| crystal | theory | result |
|---|---|---|
| YPt₂(100) on CaO(100) | r²SCAN+rVV10 | minimum interfacial distance 2.24 Å; interface dipole barrier 2.03 eV |
| TiGe₂(111) on Sr₂Ge(100) | r²SCAN+rVV10 | minimum interfacial distance 2.39 Å; interface dipole barrier 2.21 eV |
| YSb(100) on RuAl₂(111) | r²SCAN+rVV10 | minimum interfacial distance 2.58 Å; interface dipole barrier -0.29 eV |
| Ti₅Te₄(110) on tetragonal HfO₂(001) | r²SCAN+rVV10 | minimum interfacial distance 2.06 Å; interface dipole barrier -0.41 eV |
| Pm-3m PrHg(111) on P63/mmc MoTe2(0001) | r²SCAN+rVV10 | minimum interfacial distance 3.12 Å; interface dipole barrier -1.57 eV |
| monoclinic Ga₂O₃(100) on cubic C(111) | r²SCAN+rVV10 | minimum interfacial distance 1.41 Å |
| Li(100) on FeBO₃(101̄4) | r²SCAN+rVV10 | minimum interfacial distance 1.72 Å; interface dipole barrier -2.69 eV |
| cubic La(110) on Sr₂PdO₃(001) | r²SCAN+rVV10 | minimum interfacial distance 2.23 Å; interface dipole barrier 0.69 eV |
| Pnnm NiSb2(010) on Pmc21 AlGaN2(010) [wurtzite (10-10)] | r²SCAN+rVV10 | minimum interfacial distance 2.17 Å; interface dipole barrier 0.20 eV |
| Sn(100) on SrTiO₃(100) | r²SCAN+rVV10 | minimum interfacial distance 2.23 Å; interface dipole barrier 2.40 eV |
| Bi₃Se₄(0001) on SiSe₂(100) | r²SCAN+rVV10 | minimum interfacial distance 3.60 Å; interface dipole barrier 0.10 eV |
| PdGe(111) on Si(111) | r²SCAN+rVV10 | minimum interfacial distance 2.29 Å |
| PtCoO₂(011̄2) on FeSe₂(101) | r²SCAN+rVV10 | minimum interfacial distance 2.26 Å; interface dipole barrier 0.57 eV |
| Hf₃AlN(010) on tetragonal ZrO₂(100) | r²SCAN+rVV10 | minimum interfacial distance 2.05 Å; interface dipole barrier 2.05 eV |
| Pt₂Si(100) on TaRuSb(100) | r²SCAN+rVV10 | minimum interfacial distance 2.49 Å; interface dipole barrier 1.59 eV |
| I-42d ZnGeAs2(100) on I-42d ZnSnAs2(100), fit 3 | r²SCAN+rVV10 | minimum distance across the interface 2.41 Å |